formula  symmetry  case  functional  result
Li6UO6  R-3m  +3% biaxial strain in the (0001) plane  r2SCAN+D4  lowest optical phonon at the zone centre (negative if imaginary) 78.77 cm⁻¹; mean electronic relative permittivity 3.029; long-wavelength refractive index (mean over directions) 1.740; birefringence (extraordinary less ordinary index) -0.082
Nb2La2BaO9  I4/mmm, #139  -  r²SCAN  volume 14.2 Å³ per atom